Calculations on Y2PtAl [P4/mmm, tetragonal] with PBEsol yield a lowest optical phonon frequency at Γ (imaginary shown as negative) of 79.30 cm⁻¹.
Calculations on ScZrSnC [P63mc, hexagonal] with PET-OMat-S (machine-learned potential) yield a lowest optical phonon frequency at Γ (imaginary shown as negative) of 59.45 cm⁻¹.
With PET-OMat-S (machine-learned potential), we obtain for Sc3Rh4Cu [R-3m, rhombohedral] a lowest optical phonon frequency at Γ (imaginary shown as negative) of 92.75 cm⁻¹.
With r2SCAN, we obtain for FePt2Ga [I4/mmm] a lowest optical phonon frequency at Γ (imaginary shown as negative) of 83.39 cm⁻¹.
With PBEsol, we obtain for Hf3Co2Cu [P4/mmm, tetragonal] a lowest optical phonon frequency at Γ (imaginary shown as negative) of 49.79 cm⁻¹.
With MACE-MPA-0 (machine-learned potential), we obtain for La3Cu2 [I4/mmm, tetragonal] a lowest optical phonon frequency at Γ (imaginary shown as negative) of 45.35 cm⁻¹.
Calculations on MgZrAg [P4/nmm, tetragonal] with EAM (force field) (remark: doubtful: it relaxed to a cell whose proportions differ from the given one's by over 8%) yield a lowest optical phonon frequency at Γ (imaginary shown as negative) of 81.22 cm⁻¹.
With EAM (force field), we obtain for Fe2CoNi [Pmmm, orthorhombic] a lowest optical phonon frequency at Γ (imaginary shown as negative) of 84.21 cm⁻¹.